First-principles data

When FeCo2Ni5 (No. 10) is calculated with optB88-vdW (remark: doubtful: it includes the strain energy of another functional's geometry), the energy of formation is 0.0 eV per atom.
We ran PBEsol on AgCuF6 (No. 148) (+2.4% (11-20) biaxial strain) (remark: doubtful: two programs disagree under PBEsol) and found that its energy relative to the unstrained cell is 3.880 meV/atom.
When PbZn4Te2Se3 (No. 8) is calculated with PBEsol, the mean distance from the Zn site to its 4 nearest neighbours is 2.539 Å.
When Mg4NbPN6 (No. 8) is calculated with rVV10 (remark: doubtful), the mean electron mass is 0.98 electron masses.
When KAlSe2 (No. 140) is calculated with PBEsol, the volume is 25 Å³ per atom.
When Ga2AlBP4 (No. 160) (-2.25% (11-20) biaxial strain) is calculated with PBEsol (remark: doubtful), the static permittivity is 12.
When HfTi2GeC4 (No. 156) is calculated with r²SCAN, the mean electron mass is 0.53 electron masses.
When La2SbSe (No. 123) is calculated with HSE06, the theoretical band gap is 0.0 eV.